{"compound": "Ga4V2Zr(101) surface", "space_group": "I4/mmm, No. 139", "system": "4.0 Å slab", "method": "r2SCAN", "work function [eV]": 4.7}
{"compound": "IrRuSc2(110) surface", "space_group": "Fm-3m, No. 225", "system": "9.0 Å slab", "method": "PBEsol", "work function [eV]": 4.2}
{"compound": "CuFeO", "space_group": "P4/nmm, No. 129", "system": "2D form, 2-layer-thick film", "method": "LDA", "remark": "not the ground state", "work function [eV]": 4.9}
{"compound": "AlAuHf(11-20) surface", "space_group": "P6_3/mmc, No. 194", "system": "6.7 Å slab", "method": "LDA", "work function [eV]": 4.6}
{"compound": "HfN3VZr(010) surface", "space_group": "Imm2, No. 44", "system": "6.7 Å slab", "method": "HSE06", "work function [eV]": 2.0}
{"compound": "La2PtAs2", "space_group": "P63/mmc", "system": "(10-10) surface, 11.3 Å film", "method": "r2SCAN+D3(BJ)-ATM+SOC", "work function [eV]": 3.1}
{"compound": "Co2Hf3Zr(110) surface", "space_group": "Pmc2_1, No. 26", "system": "11.4 Å slab", "method": "r2SCAN", "work function [eV]": 3.4}
{"compound": "BaAu3Bi3", "space_group": "P63/m", "system": "(0001) surface, 9.6 Å film", "method": "WC", "work function [eV]": 3.8}
{"compound": "C3O2Ti6(110) surface", "space_group": "C2/m, No. 12", "system": "8.7 Å slab", "method": "AM05", "work function [eV]": 2.5}
{"compound": "AlCoCu(100) surface", "space_group": "P2_1/m, No. 11", "system": "11.5 Å slab", "method": "PBEsol", "work function [eV]": 4.5}
{"compound": "F2OSb2Sr2Zr2(100) surface", "space_group": "I4/mmm, No. 139", "system": "8.6 Å slab", "method": "SOGGA", "work function [eV]": 2.2}
{"compound": "V8Cr", "space_group": "I4/mmm", "system": "(100) surface, 13.3 Å film", "method": "HSE03", "work function [eV]": 3.7}
{"compound": "ScTi3(001) surface", "space_group": "Pmmn, No. 59", "system": "5.2 Å slab", "method": "GAM", "work function [eV]": 3.1}
{"compound": "Ta2Mo", "space_group": "I4/mmm", "system": "(110) surface, 6.8 Å film", "method": "PBEsol", "work function [eV]": 4.8}
{"compound": "Ag3Mg2O6Pt(010) surface", "space_group": "C2/m, No. 12", "system": "13.8 Å slab", "method": "LDA", "work function [eV]": 5.1}
{"compound": "Al2CoNi2Ti(010) surface", "space_group": "Cmmm, No. 65", "system": "18.6 Å slab", "method": "vdW-DF2", "work function [eV]": 4.7}
{"compound": "Au2SrZn2(100) surface", "space_group": "I4/mmm, No. 139", "system": "4.2 Å slab", "method": "PBEsol+D3(BJ)", "remark": "doubtful: the k-mesh, or the interpolation on it, may be too coarse", "work function [eV]": 3.5}
{"compound": "OZr2(11-20) surface", "space_group": "P-3m1, No. 164", "system": "4.9 Å slab", "method": "HSE12", "work function [eV]": 3.1}
{"compound": "BaPdSn3", "system": "(100) film, about 10 Å thick, with Pt for the outermost Pd", "method": "BLYP", "work function [eV]": 3.1}
{"compound": "Al5AsSb4", "space_group": "Imm2", "system": "(100) surface, 6.4 Å film", "method": "PBEsol", "remark": "doubtful", "work function [eV]": 5.0}
{"compound": "BrClCuO2Sr2(100) surface", "space_group": "I4mm, No. 107", "system": "9.8 Å slab", "method": "r2SCAN", "work function [eV]": 4.3}
{"compound": "CoRuY2(110) surface", "space_group": "Fm-3m, No. 225", "system": "14.1 Å slab", "method": "PBEsol", "work function [eV]": 3.6}
{"compound": "Ca2Mg3Au2Ga", "space_group": "Cm", "system": "(010) surface, 10.9 Å film", "method": "r2SCAN", "work function [eV]": 3.3}
{"compound": "Ge3Nb4W(101) surface", "space_group": "I4/mcm, No. 140", "system": "11.4 Å slab", "method": "LDA", "work function [eV]": 4.1}
{"compound": "PoY(001) surface", "space_group": "Fm-3m, No. 225", "system": "9.4 Å slab", "method": "HISS", "remark": "doubtful", "work function [eV]": 2.8}
{"compound": "BaIn4IrRh2(10-10) surface", "space_group": "R-3m, No. 166", "system": "6.5 Å slab", "method": "r2SCAN+SOC", "work function [eV]": 3.7}
{"compound": "Co4GaSc5(101) surface", "space_group": "P4/mmm, No. 123", "system": "9.2 Å slab", "method": "HSE06", "remark": "doubtful", "work function [eV]": 3.6}
{"compound": "BaLaTe2", "space_group": "R-3m", "system": "(11-20) surface, 4.6 Å film", "method": "PBEsol", "work function [eV]": 2.5}
{"compound": "NO2Zr8(10-10) surface", "space_group": "P-3m1, No. 164", "system": "5.8 Å slab", "method": "r2SCAN+D3(BJ)", "work function [eV]": 3.1}
{"compound": "Ag5Al2(110) surface", "space_group": "I4/mmm, No. 139", "system": "4.3 Å slab", "method": "PBEsol", "work function [eV]": 4.4}
{"compound": "CoTa(110) surface", "space_group": "Cmcm, No. 63", "system": "8.5 Å slab", "method": "r2SCAN+SOC", "work function [eV]": 4.2}
{"compound": "RuZr4(101) surface", "space_group": "I4/m, No. 87", "system": "12.1 Å slab", "method": "rev-vdW-DF2", "work function [eV]": 3.5}